First-principles data

| formula | symmetry | theory | result | experimental value |
|---|---|---|---|---|
| Cu3AlS4 | No. 121 | r2SCAN | volumetric mass density 4.01 g/cm3; formation energy ΔE_cp relative to the most competing phases 11 meV per atom; cohesive energy (E_coh) 4.02 eV per atom; density of states at the Fermi level 0.80 per eV per atom | - |
| Na2O2 | P-62m | r2SCAN | volumetric mass density 2.67 g/cm3; formation energy ΔE_cp relative to the most competing phases -72 meV per atom; cohesive energy (E_coh) 3.16 eV per atom | density 2.6 g/cm³ (hexagonal) |